Q: What does PBEsol+DMFT give for LaCo (P63/mmc, #194) (biaxial ε_∥ = +0.5%, (0001) plane)?
A: The computed band gap E_g is 0.00 eV.

Task: estimate the DFT-HSE06 result for Al4CO4 (Cmc21) (+1% uniaxial strain along [100], other dimensions held).
Answer: computed band gap E_g 5.15 eV

Q: What does GW (G₀W₀@PBE) give for SiSn (P63mc)?
A: The computed band gap E_g is 0.56 eV.

Q: What does DFT-HSE06 give for CdGe2 (R-3m, #166) (keeping the MgGe2 lattice)?
A: The computed band gap E_g is 0.00 eV.